Computed values

r2SCAN with spin–orbit coupling predicts that C₄H₆ClCuN₁₀ (P2/c) (remark: The undoped crystal's own electrons and holes change the coefficient by 10 μV/K or more up to 10¹⁸ per cm³ at 300 K, up to 10²⁰ at 600 K and up to 10²⁰ at 900 K, and the second set's often at heavier doping and lower temperature too. Those values hang on the gap, and on giving electrons and holes the same relaxation time. r2SCAN usually makes a gap too narrow. HSE06 gives these bands a gap of 1.34 eV; The holes are so heavy that they may hop rather than move in bands, which the calculation assumes) has an intrinsic Seebeck coefficient along the direction of highest electrical conductivity at 300 K of 449 μV/K, an intrinsic Seebeck coefficient along the direction of highest electrical conductivity at 600 K of 294 μV/K, an intrinsic Seebeck coefficient along the direction of highest electrical conductivity at 900 K of 218 μV/K, an undoped Seebeck coefficient along the second-best conducting direction at 300 K of -825 μV/K, an undoped Seebeck coefficient along the second-best conducting direction at 600 K of -396 μV/K and an undoped Seebeck coefficient along the second-best conducting direction at 900 K of -220 μV/K.